HISS predicts that an O vacancy near the interface of m-ZrO2(001) on a-SiO2 (z = 1.9 Å into a-SiO2 (z = 0 at interface 2), bonding neighbors: 2 Si) (remark: one site in one model; not converged with the cell's size; the same calculation in HSE06 missed its lab check) has a trap energy above the monoclinic ZrO2 valence band, +2/0 transition of 3.42 eV.